Calculated properties

Mo(CH2CHCH2)(CO)(ads) → Mo(CO)(ads) + CH2CHCH2(ads) on Mo(321) | harmonic transition-state theory on rev-vdW-DF2 (remark: this method missed its lab check on barriers) | 200 °C forward rate constant, log10(k/s⁻¹): 6.6 | 300 °C forward rate constant, log10(k/s⁻¹): 7.6 | 400 °C forward rate constant, log10(k/s⁻¹): 8.3 | log10 k_b (s⁻¹ per site, unit coverages) at 300 °C: 8.7
surface reaction CH2CHCHCH2(ads) + O(ads) → CH2CHCCH2(ads) + OH(ads) on Ru(10-15) | harmonic transition-state theory on RPBE//rev-vdW-DF2 | log10 of the forward rate coefficient in s⁻¹ per surface site at 200 °C, for unit coverages of the reactants: -11.5 | log10 of the forward rate coefficient in s⁻¹ per surface site at 300 °C, for unit coverages of the reactants: -7.2 | log10 of the forward rate coefficient in s⁻¹ per surface site at 400 °C, for unit coverages of the reactants: -4.2 | log10 k_b (s⁻¹ per site, unit coverages) at 300 °C: 0.0
the reaction MoF5* + SiH3* → MoF4* + SiH3F* on Si-terminated tetragonal MoSi2(112) | harmonic transition-state theory on RPBE//rev-vdW-DF2 (remark: no saddle, as the path falls straight to the products; further bonds break past the saddle) | log10 of the forward rate coefficient in s⁻¹ per surface site at 200 °C, for unit coverages of the reactants: 4.6 | log10 of the forward rate coefficient in s⁻¹ per surface site at 300 °C, for unit coverages of the reactants: 5.8 | log10 of the forward rate coefficient in s⁻¹ per surface site at 400 °C, for unit coverages of the reactants: 6.7 | log10 k_b (s⁻¹ per site, unit coverages) at 300 °C: 5.6
dissociation of adsorbed CH3CCCCH3 into adsorbed CH3CCCCH2 and H on the Co/Si-terminated CoSi2(110) surface | harmonic transition-state theory on optB88-vdW//rev-vdW-DF2 (remark: the same calculation in rev-vdW-DF2 missed its lab check on barriers) | 200 °C forward rate constant, log10(k/s⁻¹): 6.2 | 300 °C forward rate constant, log10(k/s⁻¹): 7.2 | 400 °C forward rate constant, log10(k/s⁻¹): 7.9 | log10 k_b (s⁻¹ per site, unit coverages) at 300 °C: 8.0
*SiHCl2 → *SiCl2 + *H over Rh(211) | harmonic transition-state theory on optB88-vdW//rev-vdW-DF2 (remark: the same calculation in rev-vdW-DF2 missed its lab check on barriers; the saddle is mainly another motion than the bond's breaking) | 200 °C forward rate constant, log10(k/s⁻¹): 9.6 | 300 °C forward rate constant, log10(k/s⁻¹): 10.1 | 400 °C forward rate constant, log10(k/s⁻¹): 10.5 | log10 k_b (s⁻¹ per site, unit coverages) at 300 °C: 2.3
surface reaction WF2(ads) + H(ads) → WF(ads) + HF(ads) on W(110) | harmonic transition-state theory on r²SCAN+rVV10//rev-vdW-DF2 (remark: the same calculation in rev-vdW-DF2 missed its lab check on barriers; only an estimate, as no saddle converged) | log10 of the forward rate coefficient in s⁻¹ per surface site at 200 °C, for unit coverages of the reactants: -8.8 | log10 of the forward rate coefficient in s⁻¹ per surface site at 300 °C, for unit coverages of the reactants: -4.8 | log10 of the forward rate coefficient in s⁻¹ per surface site at 400 °C, for unit coverages of the reactants: -2.0 | log10 k_b (s⁻¹ per site, unit coverages) at 300 °C: 11.4
reaction Cu(CH3CH(CH2)CH3)* + H* → Cu* + CH3CH(CH3)CH3* on Al-terminated θ-CuAl2(001) | harmonic transition-state theory on RPBE//rev-vdW-DF2 (remark: a lower minimum lies just before the saddle) | log10 of the forward rate coefficient in s⁻¹ per surface site at 200 °C, for unit coverages of the reactants: 4.8 | log10 of the forward rate coefficient in s⁻¹ per surface site at 300 °C, for unit coverages of the reactants: 6.2 | log10 of the forward rate coefficient in s⁻¹ per surface site at 400 °C, for unit coverages of the reactants: 7.1
elementary step OH* + * → H* + O* on Ir(111) with 9.7 O/nm² pre-adsorbed, periodic surface cell of 1.03 square nanometres | harmonic transition-state theory on r²SCAN+rVV10//rev-vdW-DF2 (remark: the same calculation in rev-vdW-DF2 missed its lab check on clean surfaces' barriers; the layer rearranges into a higher form than its reference, and a lower one may exist; the barrier may be too high, as the path starts above the reactants' lowest state; the search may have missed a lower arrangement of the layer) | 200 °C forward rate constant, log10(k/s⁻¹): -5.3 | 300 °C forward rate constant, log10(k/s⁻¹): -2.2 | 400 °C forward rate constant, log10(k/s⁻¹): -0.1 | log10 k_b (s⁻¹ per site, unit coverages) at 300 °C: 4.4
Ta(NH)I4*-to-Ta(HI)NI3* step on an ε-TaN(10-11) slab terminated by N atoms | harmonic transition-state theory on r²SCAN+rVV10//rev-vdW-DF2 (remark: the same calculation in rev-vdW-DF2 missed its lab check on barriers; probably too high; only an estimate, as no saddle converged) | 200 °C forward rate constant, log10(k/s⁻¹): -10.0 | 300 °C forward rate constant, log10(k/s⁻¹): -5.8 | 400 °C forward rate constant, log10(k/s⁻¹): -2.8
ring opening of adsorbed cyclo[CCHCHCHCH] to adsorbed CHCHCHCHC on the mixed Al/Rh-terminated RhAl(110) surface | harmonic transition-state theory on RPBE//rev-vdW-DF2 (remark: the saddle has no imaginary mode on a rigid slab) | 200 °C forward rate constant, log10(k/s⁻¹): 0.9 | 300 °C forward rate constant, log10(k/s⁻¹): 3.0 | 400 °C forward rate constant, log10(k/s⁻¹): 4.5 | log10 of the reverse rate constant in s⁻¹ at 300 °C: 6.6
C2H5* → CH3* + CH2* on the Si-terminated TiSi(210) surface (b < c < a) | harmonic transition-state theory on rev-vdW-DF2 (remark: this method missed its lab check on barriers) | 200 °C forward rate constant, log10(k/s⁻¹): -1.1 | 300 °C forward rate constant, log10(k/s⁻¹): 1.4 | 400 °C forward rate constant, log10(k/s⁻¹): 3.1 | log10 k_b (s⁻¹ per site, unit coverages) at 300 °C: 0.7
dissociation of adsorbed HCHO into adsorbed CH2 and O on the N/Ti-terminated TiN(100) surface | harmonic transition-state theory on r²SCAN+rVV10//rev-vdW-DF2 (remark: the same calculation in rev-vdW-DF2 missed its lab check on barriers; the barrier may be too low, as DFT didn't follow the whole path) | 200 °C forward rate constant, log10(k/s⁻¹): 2.4 | 300 °C forward rate constant, log10(k/s⁻¹): 4.3 | 400 °C forward rate constant, log10(k/s⁻¹): 5.7 | log10 k_b (s⁻¹ per site, unit coverages) at 300 °C: 5.6 | log10 of the probability of reaction per surface impingement from the gas at 300 °C: 0.0